Computed values

r2SCAN+rVV10 gives Fe_3 on hydroxylated monoclinic HfO2(-111) (2.3 terminal, 2.3 bridging OH per nm²) (unreacted with the surface) (remark: this method missed its lab check; may include a change of the surface itself; rests on an intact structure that is metastable against reacting with the surface) a relative energy of the upright or heaped isomer with respect to the flat-lying isomer of 0.76 eV.

r2SCAN with semicore states gives an O atom (bonded to 3 Ga and 1 Zn at 1.90 to 2.24 Å) in a-GaZnO (Ga:Zn = 2:1) (defect-free, quenched sample 3) (remark: such values missed their lab check; a learned potential made the glass) a ¹⁷O quadrupolar coupling constant C_Q of 3.69 MHz.

ωB97X-D3(BJ) predicts that gaseous Mn(OH)(acac)⁻ (quintet, anion of: (acetylacetonato)(hydroxo)manganese) has a net atomic charge of manganese in the Hirshfeld scheme of 0.41 e, a Hirshfeld (stockholder) charge of coordinated OH of -0.41 e, a net Hirshfeld charge on the acetylacetonato ligand of -1.00 e, a Hirshfeld spin on Mn of 4.57, a spin population (Hirshfeld) of the hydroxido ligand of 0.11 and a Hirshfeld ρs(acac) of -0.68.

transition-state theory on RPBE with r2SCAN+rVV10's prefactor predicts that a single Ir adatom at a close-packed step of W(110) (remark: the same calculation in r2SCAN+rVV10 missed its lab check on barriers) has a per-path rate constant for hopping along the foot of the step at 25 °C of 34 s⁻¹ and a per-path rate constant for hopping along the foot of the step at 100 °C of 5000 s⁻¹.

HSE06 gives Ba_Al in tetragonal ordered Ga0.5Al0.5Sb (space group P-4m2, tetragonal) (an ordered alloy) a closest barium–antimony distance, charge state +1 of 3.12 Å, a displacement of Ba from the lattice site in charge state +1 of 1.27 Å, a closest barium–antimony distance, charge state 0 of 3.18 Å, a displacement of Ba from the lattice site in charge state 0 of 1.18 Å, a closest barium–antimony distance, charge state -1 of 3.16 Å and a displacement of Ba from the lattice site in charge state -1 of 1.32 Å.

HSE06 gives Ga on As's site next to interstitial H in zinc-blende GaAs (space group F-43m) (charge 0, spin 1/2, about Cs symmetry, nucleus: As with 4 Ga at 2.43 to 2.46 Å, 3.87 Å from the atom with the most spin) (remark: the isotropic part lacks core polarization; in a test radical the isotropic part was over 25% off the all-electron value) a ⁷⁵As isotropic hfcc of 40.5 MHz and a ⁷⁵As anisotropic hyperfine constant b (A∥ = a + 2b) of 23.4 MHz.

LAK on r2SCAN geometries predicts that an O atom (bonded to 3 In and 1 Ga; 2.23 Å from the defect) at an O vacancy (charge +2; the missing O was bonded to 2 In and 2 Ga; nearest metals Ga at 2.2 Å, Ga at 2.3 Å, In at 2.3 Å, In at 2.4 Å and Ga at 3.6 Å) in a-InGaO (In:Ga = 3:1) (remark: such values missed their lab check; a learned potential made the glass) has a ¹⁷O quadrupolar coupling constant C_Q of 2.80 MHz.

RPBE at r2SCAN's lattice predicts that the Al_Zn–Mg_Zn pair in zinc oxide (charge +1, Cs symmetry, local vibrational mode: the highest of 9) (remark: its lab check passed, but had no case like this) has a vibrational frequency in the harmonic approximation of 699 cm⁻¹.

G0W0@ωB97X-D3(BJ)//ωB97X-D3(BJ) gives gaseous Ga(SiCl3)Cl2 (name: dichloro(trichlorosilyl)gallium) (remark: not checked against measurements) a vertical ionization energy from occupied level 2 (counted from the HOMO, degenerate levels as one) of 11.9 eV, a vertical ionization energy from occupied level 3 (counted from the HOMO, degenerate levels as one) of 12.2 eV, a vertical ionization energy from occupied level 4 (counted from the HOMO, degenerate levels as one) of 12.6 eV, a vertical ionization energy from occupied level 5 (counted from the HOMO, degenerate levels as one) of 13.3 eV, a vertical ionization energy from occupied level 6 (counted from the HOMO, degenerate levels as one) of 14.2 eV and a vertical ionization energy from occupied level 7 (counted from the HOMO, degenerate levels as one) of 15.1 eV.

HSE06 on r2SCAN geometries gives cubic BN (F-43m) with Cd on 3.12% of the B sites (2.7×10²¹ cm⁻³) (periodic array of neutral dopants, at the undoped r2SCAN lattice, no spin-orbit coupling) (remark: not checked against measurements) an EC(doped) − EC(undoped) with the host cores aligned of 0.153 eV, a CBM spectral weight of 92 %, a Cd contribution to the conduction band minimum of 6.1 % and a conduction band edge spin splitting (minority minus majority) of 0.013 eV.

HISS predicts that a-In-Zn-O (In:Zn = 1:5) containing an Cl_i defect (remark: a learned potential made the glass; not checked against measurements; a lower hop is often missed; one hop doesn't show how mobile it is) has a site-to-site σ of the lowest single-hop barrier, Cl moving in charge state -1 of 0.50 eV.

HSE06 predicts that the H_i–H_i pair in cubic yttria (charge +1, spin 1/2, about C1 symmetry, nucleus: H with 6 O at 2.33 to 2.59 Å and 4 Y at 2.40 to 2.46 Å, part of the defect and with the most spin) (remark: this charge is never the stable one) has a ¹H HFC Axx (principal value of smallest magnitude) of 1096 MHz, a ¹H hyperfine parameter A2 (principal values ordered by magnitude) of 1097 MHz and a ¹H HFC Azz (principal value of largest magnitude) of 1099 MHz.

harmonic transition-state theory on rev-vdW-DF2 predicts that the reaction N2H4* → 2 NH2* on Rh(211) precovered with 1.7 hfac per nm² (1.78 nm² cell, hfac: hexafluoroacetylacetonate) (remark: this method missed its lab check on clean surfaces' barriers; the layer has a lower arrangement that the search missed; the search may have missed a lower arrangement of the layer; any barrier to entering the layer is left out) has a log10(reaction probability per collision from the gas) at 300 °C, site blocking by the layer ignored of 0.0.

r2SCAN with a full core hole predicts that an O atom (neighbours Ga at 1.86 Å (which has 4 O), In at 2.06 Å (4 O), In at 2.18 Å (6 O)) in amorphous In-Ga-Zn-O (In:Ga:Zn = 3:1:1) (defect-free, quenched sample 5, 1 eV broadening, energy scale calibrated to ZnO's measured peak) (remark: not checked against measurements; a learned potential made the glass) has a σ_peak (O K-edge absorption, 1st of 2 peaks) of 0.98 Mb and a X-ray absorption cross-section σ at the 2nd of 2 O K-edge peaks of 0.91 Mb.

HSE06 predicts that C_2O≡Si• near the interface of SiO2 on 3C-SiC(001) (0.8 Å into the 3C-SiC from interface 1, total charge 0, reaction: Si• + H2O → Si-OH + H) (remark: one path at one site in one model; the bonds that change differ from those named; a higher saddle may be missing; not checked against measurements) has an ETS relative to neutral DB + H2O(g) of 2.37 eV.

r2SCAN predicts that a CuBiP2S6 monolayer with the CuInP2S6 prototype structure (relaxed from a polar start, dipole pointing up) (remark: the same calculation in r2SCAN+rVV10 missed its lab check; another form is lower than the polar one) has an out-of-plane displacement of the mobile cation from the layer midplane, positive upward of 1.386 Å.

r2SCAN+rVV10 gives an N atom (bonded to 2 C and Ti, and to Al of the surface; one of 2 alike) of intact adsorbed Ti(NMe2)4 on adsorbate-free Al (111) facet (coverage 0.91 per nm²) (remark: partly dissociated, with a bond stretched by over 18%) an internuclear distance of the nitrogen-carbon bond of 1.47 Å, an internuclear distance of the nitrogen-titanium bond of 2.29 Å, a distance from adsorbate N to the bonded surface Al atom of 1.97 Å and a height h above the top non-H atom of the adsorbate-free slab of 2.5 Å.

rev-vdW-DF2 gives an ordered monolayer of the carboxylic acid C11H5F17O2 (R-COOH → RCOO* + H*, R = 1H,1H,2H,2H-perfluorodecyl, H* on a surface anion) on bare tetragonal SrTiO3(001), SrO-ended (1.65 molecules per nm², 1 per cell) (remark: this kind of calculation missed its lab check; such tilts were far too large) an angle between the chain axis and the surface normal of 69 degrees.

r2SCAN+rVV10 predicts that the reaction O-H* + TiCl4 → O-TiCl3* + HCl (first ligand exchange) on Si0.5Ge0.5(100) with OH on the Si end and H on the Ge end of every dimer, alternating sides along the dimer row (1.22 nm² cell) (remark: one random arrangement of the alloy) has a ZPE(TS) − ZPE(adsorbed state) of -0.15 eV, a ΔE_ZPE of the TS with respect to the separated reactants of -0.12 eV, a ZPE correction to the adsorption energy of the unreacted adsorbed state of 0.03 eV and a ZPE correction to the reaction energy, separated reactants → separated products of -0.11 eV.

harmonic transition-state theory on r2SCAN+rVV10//rev-vdW-DF2 gives the reaction Al(CH3)3* → Al(CH3)2* + CH3* on Al/Ni-terminated NiAl(110) precovered with 3.2 PF3 per nm² (0.94 nm² cell) (remark: the same calculation in rev-vdW-DF2 missed its lab check on clean surfaces' barriers) a log10(k_rev/s⁻¹) at 300 °C, per site at unit coverages of 7.5 and a log10(reaction probability per collision from the gas) at 300 °C, site blocking by the layer ignored of -1.0.

ωB97X-D3(BJ) gives the gas-phase abstraction Ti(N(CH3)2)2Cl2 + SiH3 → Ti(N(CH3)2)2Cl + SiH3Cl a S(TS) − S(separated reactants) at 298 K and 1 bar on the doublet spin surface of -168.0 J/(mol K) and a zero-point energy correction to the activation enthalpy from separated reactants (doublet pathway) of 9.5 kJ/mol.

r2SCAN predicts that a free-standing [0001] nanowire (d = 0.44 nm) of trigonal Pd2Al3 (space group P-3m1, trigonal) (5 atoms per repeat, as Al3Pd2, 300 K, current along the wire) (remark: not checked against measurements; very sensitive to the Fermi level) has a ballistic conductance of 1.15 G₀, a ballistic conductance per unit cross-sectional area of 0.577 ×10¹⁵ S/m², a ballistic conductance per unit area normalised by its bulk value of 1.33 and a bulk-normalized conductivity (CRTA, same τ as bulk) of 0.970.

PBEsol gives a suspended (110)-oriented film, 1.84 nm in thickness, of cubic nickel (space group Fm-3m, cubic) (15 atomic layers, 300 K, current along [001]) (remark: not checked against measurements) a G_ball/W of 31.8 G₀/nm, a ballistic conductance per unit cross-sectional area of 1.34 ×10¹⁵ S/m², a ballistic conductance per unit area normalised by its bulk value of 0.691, a bulk-normalized conductivity (CRTA, same τ as bulk) of 0.630 and a ratio of majority-spin to total ballistic conductance of 33 %.

ωB97X-V gives the transition state for gas-phase ligand exchange between WH2(O)Cl2 and SiH4 to give WH3(O)Cl and SiH3Cl (singlet path) a d(Si–Cl) of the forming bond of 2.39 Å and a Mayer bond order of the forming Si-Cl bond of 0.61.